PET-OMat-S (machine-learned potential) gives the (100) surface of Si5CGe4 (Imm2) (3.7 Å film) an E_surf of 0.85 J m⁻².

MACE-MPA-0 (machine-learned potential) gives the tetragonal hafnium oxide(101) surface (film 11.9 angstroms in thickness) an E_surf of 1.01 J m⁻².

PBEsol predicts that the RhCo2(001) surface (No. 71) (film 11.5 angstroms in thickness) has an E_surf of 2.66 J m⁻².

PBE predicts that the 2H-gallium arsenide(11-20) surface (film 12.2 angstroms in thickness) has an E_surf of 0.49 J m⁻². Measurements on GaAs (zinc-blende, F-43m) find a surface energy of 0.86 J/m² ((110) face).

LDA predicts that the (110) facet of periclase (magnesium oxide) (film 10.5 angstroms in thickness) (remark: doubtful: it includes the strain energy of another functional's geometry) has an E_surf of 2.48 J m⁻². In the lab, MgO (Fm-3m) shows a mean surface energy of 1.2 J/m² (approximate experimental value).

PBE gives the SrMg2Bi2(11-20) surface (No. 164) (film 9.6 angstroms in thickness) (remark: doubtful: it includes the strain energy of another functional's geometry) an E_surf of 0.49 J m⁻².

r2SCAN predicts that the phenacite-type germanium nitride(0001) surface (film 7.8 angstroms in thickness) (remark: doubtful: it includes the strain energy of another functional's geometry) has an E_surf of 2.26 J m⁻².

PET-OMat-S (machine-learned potential) gives the Hf4AuZn(100) surface (No. 12) (film 5.7 angstroms in thickness) an E_surf of 2.21 J m⁻².

PBE predicts that the InGaAlBSb4(010) surface (No. 8) (film 10.7 angstroms in thickness) has an E_surf of 0.25 J m⁻².

PBE gives the (010) surface of HfSiO4 (Cmmm) (9.8 Å film) an E_surf of 1.35 J m⁻².

PBEsol gives the (010) surface of HfTi2NbN4 (C2/m) (6.1 Å film) an E_surf of 2.89 J m⁻².

PBEsol predicts that the monoclinic gallium oxide(100) surface (film 11.9 angstroms in thickness) has an E_surf of 0.60 J m⁻².

PET-MAD-S 1.6 (machine-learned potential) gives the CuPt-ordered InP0.5As0.5(11-20) surface (No. 160) (film 8.4 angstroms in thickness) an E_surf of 0.63 J m⁻².

MACE-MPA-0 (machine-learned potential) gives the α-tantalum hemicarbide(11-20) surface (No. 164) (film 4.6 angstroms in thickness) an E_surf of 3.05 J m⁻².

PBE predicts that the ordered Sc0.5In0.5N(10-10) surface (No. 166) (film 5.6 angstroms in thickness) (remark: doubtful: it includes the strain energy of another functional's geometry) has an E_surf of 2.48 J m⁻².

MACE-MPA-0 (machine-learned potential) gives the (11-20) surface of 2H-ScCuO2 (P63/mmc) (8.0 Å film) an E_surf of 1.06 J m⁻².

PBEsol gives the HfSnO4(010) surface (No. 65) (film 13.8 angstroms in thickness) (remark: doubtful: it includes the strain energy of another functional's geometry) an E_surf of 1.24 J m⁻².

AM05 gives the orthorhombic zinc silicon nitride(100) surface (No. 33) (film 13.1 angstroms in thickness) (remark: doubtful: it includes the strain energy of another functional's geometry) an E_surf of 2.21 J m⁻².

PBE predicts that the half-Heusler MnCoSb(110) surface (No. 216) (film 10.3 angstroms in thickness) has an E_surf of 1.38 J m⁻².

PET-MAD-S 1.6 (machine-learned potential) predicts that the PdNiGaAs(010) surface (No. 31) (film 11.3 angstroms in thickness) has an E_surf of 1.30 J m⁻².

PBE predicts that the FeCo2(0001) surface (No. 164) (film 12.3 angstroms in thickness) has an E_surf of 2.24 J m⁻².

PET-OMAD-S (machine-learned potential) gives the InAlNSb(11-20) surface (No. 160) (film 5.8 angstroms in thickness) an E_surf of 0.50 J m⁻².

r2SCAN gives the (110) surface of V2MoRu (Fm-3m) (6.4 Å film) an E_surf of 3.07 J m⁻².

PBE gives the RuNiGe2(100) surface (No. 31) (film 9.4 angstroms in thickness) an E_surf of 1.56 J m⁻².

LDA predicts that the (110) surface of Ge2N2O (Cmc21) (19.7 Å film) (remark: doubtful: it includes the strain energy of another functional's geometry) has an E_surf of 1.52 J m⁻².

PET-MAD-S 1.6 (machine-learned potential) predicts that the InPb(11-20) surface (No. 166) (film 7.0 angstroms in thickness) has an E_surf of 0.33 J m⁻².

PBEsol gives the RuCoPtNi(110) surface (No. 99) (film 7.4 angstroms in thickness) an E_surf of 2.79 J m⁻².

LDA (VWN) gives the FeCoMn2(110) surface (No. 216) (film 4.0 angstroms in thickness) (remark: doubtful: it includes the strain energy of another functional's geometry) an E_surf of 3.17 J m⁻².

PBEsol gives the sodium iron arsenide(100) surface (No. 129) (film 9.7 angstroms in thickness) (remark: doubtful) an E_surf of 1.15 J m⁻².

MACE-MPA-0 (machine-learned potential) gives the (010) surface of CoNiGeSi (Pmc21) (5.8 Å film) an E_surf of 2.04 J m⁻².

SevenNet-0 (machine-learned potential) predicts that the (110) surface of CoNiSi2 (P4/mmm) (9.8 Å film) has an E_surf of 0.42 J m⁻².

MACE-MPA-0 (machine-learned potential) gives the (100) surface of Nb2CN (Imm2) (9.0 Å film) an E_surf of 2.13 J m⁻².